At the SG4 level, trigonal In2Al4P3Sb3 [#156] shows a computed bandgap energy of 0.00 eV.

According to DFT (PBEsol), trigonal FrCsNaSb [#164] has a volume per atom of 45.0 Å^3/atom.

At the DFT (PBEsol) level, tetragonal PbCd2SeTe2 [#139] shows a stiffness matrix element C33 of 106.6 GPa, a stiffness matrix element C44 of 18.42 GPa, a Poisson's ratio (Voigt–Reuss–Hill average) of 0.302, a polycrystalline longitudinal sound velocity of 3.368 km s⁻¹, a polycrystalline transverse sound velocity of 1.794 km s⁻¹ and a Θ_D (elastic) of 198.1 K.

At the DFT (PBEsol) level, cubic Mo4Cr3WMn4Al4 [#215] shows a N(E) within ~0.4 eV of E_F of 0.810 states/eV per atom, a DOS spin polarization near E_F of -43.12 % and a largest local spin magnetic moment μ_spin of 1.299 Bohr magnetons.

According to DFT (r2SCAN), V2PdCu [P4/mmm] (+4.5% shear strain between [001] and [110]) has a mean nearest-neighbour distance of 2.568 Å, a d_min(V–first shell) of 2.568 Å and a maximum distance from V to its first-shell neighbors of 2.733 Å.

According to DFT (r2SCAN), rhombohedral ScAlO3 [#167] has a formation energy per atom of -3.53 eV per atom.

At the TM level, Ta2RuSi2 [P4/mbm] shows a volume per atom of 14.8 Å^3/atom.

According to SevenNet-0 (machine-learned potential), cubic HfTaIr6 [#225] has a volume per atom of 15.3 Å^3/atom.